DFT results

r2SCAN on r2SCAN+rVV10 geometries gives the reaction Si-O + HF → Si-F + H-O of one molecule with one Si-O bond in regular-density glassy SiO2 (structure created by bond switching) (single 1.64 Å bond picked for low TS energy, attacked Si 4-fold coordinated by O, leaving O 2-fold coordinated by Si, bond angle at that O 129°) (remark: barely checked against measurements; the glass is a bond-switching model; probably about 0.2 eV too low, to judge by coupled cluster on molecules; the highest of 2 saddles) a TS energy (relative to the isolated molecule and bare glass) of 0.46 eV and an energy barrier relative to the most stable pre-reaction complex at the bond of 0.91 eV.